DFT results

Crystal & Symmetry & System & Method & Remark & Vertical emission energy if radiative (electron capture at charge +1) [eV] & Vertical photoionization energy (electron release from charge 0) [eV] & Vertical emission energy if radiative (hole capture at charge 0) [eV] & Vertical photoionization energy (hole release from charge +1) [eV] \\
\hline
cubic C & Fd-3m, cubic & Nb$_{\mathrm{C}}$, overall spin moment 0 μB when the defect charge is +1, 1 μB when it is 0 & HSE06 hybrid DFT & such energies were too low in their lab check & 2.04 & 3.40 & 1.90 & 3.26 \\